crystal & space group & system & method & remark & result \\
\hline
Pb2CO3Br2 & #127 & tellurium-on-bromine substitution (13-fold site), 1/8 substitution & SCAN & doubtful & net spin magnetization integrated over the cell 1 Bohr magnetons \\
stishovite (SiO2) & P42/mnm & Ag substituting for Si, 1 in 8 & B3LYP & doubtful & net spin magnetization integrated over the cell 0.000 Bohr magnetons; maximum spin magnetic moment on a single atom 0.000 Bohr magnetons \\
Hf3S4Se2 & P-3m1 & P substituting for Se, 1 in 8 & PBE+D3(BJ) & doubtful & net spin magnetization integrated over the cell 0.330 Bohr magnetons; maximum spin magnetic moment on a single atom 0.051 Bohr magnetons \\
Nb2O5 & - & neutral vacant niobium site (5-fold site) in a sheet, supercell size: 28 atoms & DFT-PBEsol & - & net spin magnetization integrated over the cell 3 Bohr magnetons; maximum spin magnetic moment on a single atom 0.593 Bohr magnetons \\
orthorhombic CaCl2 & #58 & sulfur-on-chlorine substitution, 25% S-doped & DFT-PBEsol & - & net spin magnetization integrated over the cell 1 Bohr magnetons; maximum spin magnetic moment on a single atom 0.484 Bohr magnetons \\
AgHF2 & #166 & neutral vacant silver site, supercell size: 52 atoms & PBE+D3(BJ) & - & net spin magnetization integrated over the cell 0.995 Bohr magnetons; maximum spin magnetic moment on a single atom 0.079 Bohr magnetons \\
YSc2InN4 & P4mm & Hf substituting for Sc (site 1 of 2), 1 in 8 & DFT-PBEsol & doubtful & net spin magnetization integrated over the cell 0.332 Bohr magnetons; maximum spin magnetic moment on a single atom 0.037 Bohr magnetons \\
AlGaPSb & #156 & cadmium-on-aluminum substitution, 11.1% Cd-doped & DFT-PBEsol & doubtful & net spin magnetization integrated over the cell 0.141 Bohr magnetons; maximum spin magnetic moment on a single atom 0.011 Bohr magnetons \\
InAl2P3 & Cm & Hf substituting for In (site 2 of 2), 1 in 6 & DFT-PBE & doubtful: the moment doesn't fit the electron count, so bands are partly filled on this k-mesh & net spin magnetization integrated over the cell 0.750 Bohr magnetons; maximum spin magnetic moment on a single atom 0.249 Bohr magnetons \\
NbCl4 & #12 & selenium-on-chlorine substitution (site 1 of 3), 1/24 substitution & vdW-DF-cx & - & net spin magnetization integrated over the cell 1 Bohr magnetons; maximum spin magnetic moment on a single atom 0.663 Bohr magnetons \\
Zr3Si3N8 & #146 & oxygen-on-nitrogen substitution (next to 3 Zr), 1/16 substitution & DFT-r2SCAN & doubtful: the moment doesn't fit the electron count, so bands are partly filled on this k-mesh & net spin magnetization integrated over the cell 0.851 Bohr magnetons; maximum spin magnetic moment on a single atom 0.089 Bohr magnetons \\
Mo4SrBa3O16 & #1 & fluorine-on-oxygen substitution (site 16 of 16), 1/32 substitution & r²SCAN+rVV10 & - & net spin magnetization integrated over the cell 1 Bohr magnetons; maximum spin magnetic moment on a single atom 0.404 Bohr magnetons \\
SiSSe & #156 & gallium-on-silicon substitution, 1/9 substitution & PBE+D3 & doubtful: the moment doesn't fit the electron count, so bands are partly filled on this k-mesh & net spin magnetization integrated over the cell 0.777 Bohr magnetons; maximum spin magnetic moment on a single atom 0.131 Bohr magnetons \\
Y3Sc2InN6 & P2/m & neutral Sc vacancy, 24-atom cell & DFT-PBEsol & doubtful: the moment doesn't fit the electron count, so bands are partly filled on this k-mesh & net spin magnetization integrated over the cell 2.011 Bohr magnetons; maximum spin magnetic moment on a single atom 0.198 Bohr magnetons \\
Li3MnO2F2 & Cmmm & Ni substituting for Mn, 1 in 4 & PBE+U & - & net spin magnetization integrated over the cell 3 Bohr magnetons; maximum spin magnetic moment on a single atom 3.821 Bohr magnetons \\
Sr3As2O8 & #166 & tin-on-arsenic substitution, 1/4 substitution & r²SCAN+D3(BJ) & - & net spin magnetization integrated over the cell 1 Bohr magnetons; maximum spin magnetic moment on a single atom 0.305 Bohr magnetons \\
ordered Sc0.8Al0.2N & #166 & carbon-on-nitrogen substitution (site 3 of 3), 1/20 substitution & DFT (LDA) & doubtful & net spin magnetization integrated over the cell 0.063 Bohr magnetons; maximum spin magnetic moment on a single atom 0.022 Bohr magnetons \\
InGaN2 & Pmc21 & neutral Ga vacancy, 32-atom cell & RPBE & - & net spin magnetization integrated over the cell 3 Bohr magnetons; maximum spin magnetic moment on a single atom 0.587 Bohr magnetons \\
KBiF6 & Ia-3 & neutral K vacancy, 32-atom cell & DFT-PBE & - & net spin magnetization integrated over the cell 1 Bohr magnetons; maximum spin magnetic moment on a single atom 0.058 Bohr magnetons \\
AlCo & #12 & neutral aluminum antisite on the cobalt site, supercell size: 36 atoms & DFT-PBEsol & doubtful & net spin magnetization integrated over the cell 3.467 Bohr magnetons \\
ordered In0.375Al0.625P & #8 & germanium-on-phosphorus substitution (site 8 of 8), 1/16 substitution & DFT-r2SCAN & doubtful & net spin magnetization integrated over the cell 0.333 Bohr magnetons; maximum spin magnetic moment on a single atom 0.059 Bohr magnetons \\
shandite Sn2Co3S2 & - & germanium-on-tin substitution (6-fold site), 1/8 substitution & RPBE+U & doubtful: the moment doesn't fit the electron count, so bands are partly filled on this k-mesh & net spin magnetization integrated over the cell 12.29 Bohr magnetons; maximum spin magnetic moment on a single atom 1.343 Bohr magnetons \\
ordered Sn0.5Si0.5O2 & #65 & nitrogen-on-oxygen substitution (4-fold site), 25% N-doped & DFT (LDA) & - & net spin magnetization integrated over the cell 0.999 Bohr magnetons; maximum spin magnetic moment on a single atom 0.308 Bohr magnetons \\
Li3BS3 & #62 & germanium-on-boron substitution, 1/4 substitution & DFT (LDA) & - & net spin magnetization integrated over the cell 1 Bohr magnetons; maximum spin magnetic moment on a single atom 0.156 Bohr magnetons \\
GaAlO3 & R32 & Pb substituting for Ga, 1 in 8 & mBJ & - & net spin magnetization integrated over the cell 1 Bohr magnetons; maximum spin magnetic moment on a single atom 0.256 Bohr magnetons \\
ordered W0.5Mo0.5Se2 & #187 & niobium-on-molybdenum substitution, 1/4 substitution & PBE+D3(BJ) & doubtful & net spin magnetization integrated over the cell 0.161 Bohr magnetons; maximum spin magnetic moment on a single atom 0.023 Bohr magnetons \\
ZrTi3O8 & C222 & neutral Ti vacancy (site 1 of 2), 36-atom cell & DFT-PBE & - & net spin magnetization integrated over the cell 0.000 Bohr magnetons; maximum spin magnetic moment on a single atom 0.542 Bohr magnetons \\
PbZrBa2O6 & #225 & lanthanum-on-barium substitution, 1/8 substitution & DFT-r2SCAN & doubtful: the moment doesn't fit the electron count, so bands are partly filled on this k-mesh & net spin magnetization integrated over the cell 0.630 Bohr magnetons; maximum spin magnetic moment on a single atom 0.046 Bohr magnetons \\
CuPt-ordered InAlP2 & R3m & neutral P vacancy (next to 3 Al and 1 In), 28-atom cell & DFT-PBEsol & - & net spin magnetization integrated over the cell 1 Bohr magnetons; maximum spin magnetic moment on a single atom 0.049 Bohr magnetons \\
ordered Ga0.5Al0.5As & #8 & neutral vacant gallium site (site 2 of 3), supercell size: 36 atoms & DFT-r2SCAN & - & net spin magnetization integrated over the cell 1.07 Bohr magnetons; maximum spin magnetic moment on a single atom 0.194 Bohr magnetons \\
Cu2ZnHfS4 & I-4 & neutral Zn-on-Hf antisite, 32-atom cell & DFT (LDA) & - & net spin magnetization integrated over the cell 0.003 Bohr magnetons; maximum spin magnetic moment on a single atom 0.000 Bohr magnetons \\
InScSiGeO7 & #1 & phosphorus-on-oxygen substitution (site 2 of 7), 1/21 substitution & DFT-PBE & - & net spin magnetization integrated over the cell 1 Bohr magnetons; maximum spin magnetic moment on a single atom 0.329 Bohr magnetons \\